Compound  System  Theory  Remark  Polaron binding energy [eV]
herzenbergite (stannous sulfide)  excess electron self-trapped as a small polaron  r²SCAN+rVV10  no self-trapped carrier was found  0.00